Computed values

DFT-PBEsol gives Hf₂Se₃ (010) (C2/c) (thickness t = 11.1 Å) a work function φ of 4.14 eV.

evGW@r²SCAN gives delafossite CuInO₂ a computed widest band gap in the vicinity of the Fermi level of 2.159 eV and a computed gap between the highest occupied and lowest unoccupied levels of 2.159 eV.

DFT-PBEsol gives Cd₅HgO₆ (010) (C2/m) (thickness t = 5.0 Å) a work function φ of 4.60 eV.

DFT-r2SCAN predicts that RhSn₂ (101) (I4/mcm) (thickness t = 4.2 Å) has a surface formation energy of 0.86 J m⁻².